Q: What does r2SCAN+D3(BJ) give for C₃H₃IN₂O₃ (space group P2₁/m) (P = 3 GPa)?
A: The lowest optical phonon at the zone centre (negative if imaginary) is 52.87 cm⁻¹.

Q: What does HSE12s give for NiWP₂ (space group P6₃/mmc)?
A: The calculated band gap is 0.0 eV.

Q: What does MVS give for FeIr8 (space group I4/mmm)?
A: The magnetic moment is 0.2 μB/atom.

Q: What does PET-OMat-S (machine-learned potential) give for Ni3Fe2Co (space group Amm2)?
A: The formation energy is 0.0 eV/atom.

Q: What does HSE06 give for Si3H12AlN (space group R3m)?
A: The calculated band gap is 5.6 eV.

Task: estimate the PBEsol result for Hf4TiPt3 (space group Cmmm) (on the lattice of Ta4TiPt3).
Answer: density of states within about 0.2 eV of the Fermi level 0.843 states/eV per atom

Q: What does PET-OMat-S (machine-learned potential) give for GdScSn (space group I4/mmm)?
A: The volume is 27 Å³/atom.

Q: What does PET-OMAD-S+D3(BJ) (machine-learned potential) give for Mg2Cd2ZnS5 (space group P1) (P1 order with 55% unlike pairs)?
A: The formation energy is -1.0 eV/atom.

Task: estimate the r²SCAN result for MgAu2SiSe4 (space group I-42m).
Answer: lowest optical phonon at the zone centre (negative if imaginary) -39.32 cm⁻¹

Q: What does mBEEF give for Sc₂VAlO₆ (space group R3) (remark: doubtful: it includes the strain energy of another functional's geometry)?
A: The formation energy is -3.3 eV/atom.

Task: estimate the LDA result for Ir₅CoAl₄ (space group P4/mmm) (P = 20 GPa).
Answer: density of states within about 0.2 eV of the Fermi level 0.517 states/eV per atom, spin polarisation near the Fermi level -57.25 % and largest spin moment on one atom 1.793 μB

Q: What does PBEsol give for NdNiAl₂ (space group Cmcm)?
A: The longest distance from Al to its first shell of neighbours is 2.783 Å.

Q: What does LDA give for TlHBr2 (space group I4/mcm)?
A: The volume is 25 Å³/atom.

Task: estimate the PBEsol result for Ag₂AuCu₅ (space group Amm2) (P = 15 GPa) (remark: doubtful: two programs disagree under PBEsol).
Answer: refractive index at 589 nm 1.097 and refractive index at 193 nm 1.163

Task: estimate the B1WC result for C₆H₁₅Cl₃CuN₂O (space group Pna2₁).
Answer: magnetic moment 0.0 μB/atom

Q: What does SG4 give for zirconium tritelluride (space group P4/nmm)?
A: The formation energy is -0.4 eV/atom.

Q: What does HSE06 give for CsAlS2 (space group C2/c) (-0.75% uniaxial strain along [010])?
A: The calculated smallest direct gap is 4.529 eV, the hole mass (harmonic mean over directions) is 1.933 m_e, the energy relative to the unstrained cell is 0.118 meV/atom and the uniaxial stress, positive in tension is -0.131 GPa.

Task: estimate the PBEsol result for chromium monosulfide (space group P6₃/mmc) (biaxially strained by -1.2% in the (0001) plane).
Answer: lattice constant a 3.256 Å, lattice constant c 5.710 Å, density 5.326 g/cm³, mean distance to the nearest neighbour 2.360 Å, shortest distance from Cr to its first shell of neighbours 2.360 Å and longest distance from Cr to its first shell of neighbours 2.360 Å
As measured, unstrained CrS (NiAs type, P63/mmc) has a = 3.46, c = 5.78 Å. As measured, unstrained CrS (hexagonal, P63/mmc) has a density of 4.85 g/cm³.

Task: estimate the rVV10 result for C₁₆H₁₀ZnN₄O₂ (space group P1̄).
Answer: bulk modulus 19 GPa

Task: estimate the LDA result for monoclinic barium bismuthate (space group C2/m) (uniaxially strained by +4.5% along [001], zero transverse strain).
Answer: density of states within about 0.2 eV of the Fermi level 0.096 states/eV per atom, energy relative to the unstrained cell 21.41 meV/atom and uniaxial stress, positive in tension 9.021 GPa

Task: estimate the HSE06+D3 result for H3PO4 (space group Cm) (remark: doubtful: it relaxed to a cell whose proportions differ from the given one's by over 8%).
Answer: calculated smallest direct gap 8.211 eV and hole mass (harmonic mean over directions) 4.386 m_e

Q: What does r2SCAN+D3(BJ) give for Pb₂TeSe₆ (space group P3̄1m) (remark: doubtful)?
A: The lattice constant a is 7.165 Å and the lattice constant c is 5.221 Å.

Q: What does Hartree-Fock give for CaTiP₂O₈ (space group C2/m)?
A: The calculated smallest direct gap is 13.53 eV.

Task: estimate the HSE06 result for Cd₆Mg₂Se₅Te₃ (space group P3m1).
Answer: calculated smallest direct gap 1.121 eV

Q: What does r²SCAN give for Y₃Hg₄Al₂ (space group C2/m)?
A: The formation energy is -0.5 eV/atom.

Q: What does MACE-MPA-0 (machine-learned potential) give for SrInSn₄ (space group Immm)?
A: The volume is 30 Å³/atom.

Q: What does r2SCAN+rVV10 give for GaNBr (space group C2/m)?
A: The formation energy is -0.4 eV/atom.

Q: What does MACE-MPA-0 (machine-learned potential) give for Si₄AsN₃O₂ (space group Cc) (P1 chemical order, 31% hetero-pairs)?
A: The bulk modulus is 102 GPa.

Q: What does MACE-MPA-0 (machine-learned potential) give for CaO₆I₂ (space group C2/c)?
A: The shear modulus (Hill average) is 10.02 GPa, the Young's modulus (Hill average) is 25.98 GPa, the Poisson's ratio (Hill average) is 0.296, the longitudinal speed of sound in a polycrystal is 2.839 km/s, the transverse speed of sound in a polycrystal is 1.527 km/s and the elastic Debye temperature is 198.4 K.

Task: estimate the r²SCAN result for TiCo₂Ni (space group I4̄m2) (remark: doubtful).
Answer: magnetic moment 0.6 μB/atom

Q: What does r²SCAN give for YNi₂B₂ (space group Fddd)?
A: The volume is 12 Å³/atom.

Q: What does rigid-ion Morse (force field) give for Ba₂Sc₂O₅ (space group P4/mmm)?
A: The bulk modulus is 110 GPa.